DFT results

bixbyite indium oxide, Co incorporated on the In sublattice, charge +1, spin 1/2, on the In site with 6 O at a mean 2.18 Å, about S6 symmetry, nucleus: In with 6 O at 2.12 to 2.27 Å, 3.3 Å from the atom with the most spin, mean of 6 alike / DD-PBE0 on HSE06 geometries / quadrupole coupling eQVzz/h of ¹¹⁵In 156 MHz / net spin on the atom (in its Voronoi cell) 0.002 electrons
InGaZnO4 (IGZO) (#10), Ga vacancy complexed with W incorporated on the In sublattice, Ga and Zn ordered in rows, charge +1, spin 1/2, on the In site with 6 O at a mean 2.19 Å, about C1 symmetry, nucleus: In with 6 O at 2.14 to 2.21 Å, 4.85 Å from the atom with the most spin / r2SCAN on HSE06 geometries (remark: not fully relaxed) / quadrupole coupling eQVzz/h of ¹¹⁵In 198 MHz / net spin on the atom (in its Voronoi cell) 0.000 electrons